Simulation summary

[r²SCAN+rVV10 shifted to the HSE06 gap] C11H18O4 [P21, No. 4]: index of refraction at 5° to the a-axis for a wavelength of 589 nm = 1.59, refractive index at 589 nm approximately along c* = 1.62, refractive index n_b at 589 nm = 1.63
[DFT (r2SCAN)] Li2 O7 Pb1 Ta2 [I4/mmm, No. 139]: main component V_zz of the EFG tensor at Ta = -7.47 ×10²¹ V/m², asymmetry parameter η of the Ta EFG tensor = 0.00, absolute value of eQV_zz/h at the tantalum nucleus = 572 MHz, highest nuclear quadrupole resonance frequency of tantalum = 123 MHz